First-principles data

Crystal; Method; Remark; Result; expt.
hexagonal PbI₂(0001) [4H polytype]/orthorhombic ZrGeTe₄(010) stack; r2SCAN+rVV10 with HSE06 band edges; -; "VBM of PbI₂ relative to ZrGeTe₄ -1.74 eV; CBM of PbI₂ relative to ZrGeTe₄ -0.175 eV"; -
hexagonal WS₂(0001)/trigonal SnS₂(0001) stack; r2SCAN+rVV10 with HSE06 band edges; -; "VBM of WS₂ relative to SnS₂ 1.82 eV; CBM of WS₂ relative to SnS₂ 1.04 eV"; -
Zr5Si3 on InGaAs2(110); r2SCAN with HSE06 band edges; "this method failed a lab check: a barrier's change between two contacts on one III–V crystal; this method failed a lab check: a barrier's change between two nitrides or other such compounds on Si or Ge"; "ΦBn -0.383 eV; ΦBp 0.902 eV"; -
cubic SiC₂N₄(111)/tetragonal BaTe₃(101) stack; r2SCAN+rVV10 with HSE06 band edges; -; "VBM of SiC₂N₄ relative to BaTe₃ -1.18 eV; CBM of SiC₂N₄ relative to BaTe₃ 3.00 eV"; -
Si/Si₀.₉₆₈₇₅Ge₀.₀₃₁₂₅ interface, pseudomorphic on Si₀.₇₅Ge₀.₂₅(001); HSE06 + spin-orbit coupling; -; "CBM of Si₀.₉₆₈₇₅Ge₀.₀₃₁₂₅ relative to Si 0.0215 eV; VBM of Si relative to Si₀.₉₆₈₇₅Ge₀.₀₃₁₂₅ -0.0123 eV; calculated energy gap of Si 0.961 eV; calculated energy gap of Si₀.₉₆₈₇₅Ge₀.₀₃₁₂₅ 0.970 eV"; -
orthorhombic InGaN₂(110) [wurtzite (10-10)]/tetragonal K₂PtCl₄(201) stack; r2SCAN+rVV10 with HSE06 band edges; -; "VBM of InGaN₂ relative to K₂PtCl₄ 1.37 eV; CBM of InGaN₂ relative to K₂PtCl₄ -0.111 eV"; -
Fm-3m LiCl(100) on Ia-3 Lu2O3(100); r2SCAN+rVV10 with HSE06 band edges; -; "VBM of LiCl relative to Lu₂O₃ -0.761 eV; CBM of LiCl relative to Lu₂O₃ 1.42 eV"; -
Fm-3m Rh(100) on Pm-3m SrTiO3(100); r2SCAN+rVV10 with HSE06 band edges; this method failed a lab check: a barrier's change between two metals on one substrate; "ΦBn 0.597 eV; ΦBp 2.74 eV"; Rh on SrTiO3: Schottky barrier for electrons = 1 eV (n-type, in air)
hexagonal LaCu₂(101̄1) deposited on cubic BaSnO₃(100); r2SCAN+rVV10; this method failed a lab check: work of separation; work of separation 2.89 J/m2; -
fcc Cu(111) deposited on monoclinic HfO₂(101̄); r2SCAN+rVV10; -; "shortest distance across the interface 1.97 Å; interface dipole 0.719 eV"; -
B1 MgO(100)/cubic RuTe₂(100) stack; r2SCAN+rVV10 with HSE06 band edges; -; "VBM of MgO relative to RuTe₂ -0.735 eV; CBM of MgO relative to RuTe₂ 5.26 eV"; -
orthorhombic MoO₃(100) deposited on tetragonal BiOF(001); r2SCAN+rVV10; -; "work of separation 0.275 J/m2; shortest distance across the interface 3.03 Å; interface dipole 0.183 eV"; -
HfIr on top of HfSiO₄; DFT-r2SCAN; "a learned potential made the glass; this method failed a lab check: effective work function on HfO₂"; effective work function 4.25 eV; -
cubic Ir(110) deposited on orthorhombic AlInN₂(100) [wurtzite (11-20)]; r2SCAN+rVV10; this method failed a lab check: work of separation; work of separation 2.98 J/m2; -
Ti(0001)/LiF(001) (rock salt type) stack; r2SCAN+rVV10 with HSE06 band edges; -; ΦBn 4.57 eV; -
monolayer PtSe2 on Ga(010); r2SCAN+rVV10 with HSE06 band edges; this method failed a lab check: a barrier's change between two contacts, against spectra; "ΦBn 0.881 eV; ΦBp 0.861 eV"; -